First-principles data

We ran transition-state theory on r2SCAN+rVV10 (no better than guessing on published processes) on the initial uptake of tetrakis(dimethylamido)hafnium after the inhibitor C6H6 (100 Pa; a full layer wherever it stays) on bare W(110) versus amorphous HfO2 with 6.7 OH per nm² (precursor at 10 Pa) (remark: this method missed its lab check on sticking probabilities; first steps on ideal surfaces, not a film's selectivity; one patch of a glass that a learned potential made; this approach missed its lab check on selectivity; uptake on W(110) is rough) and found that its decadic logarithm of the uptake rate ratio r(W(110))/r(HfO₂) at 150 °C is -17.6, its decadic logarithm of the uptake rate ratio r(W(110))/r(HfO₂) at 250 °C is -16.3 and its decadic logarithm of the uptake rate ratio r(W(110))/r(HfO₂) at 350 °C is -15.4.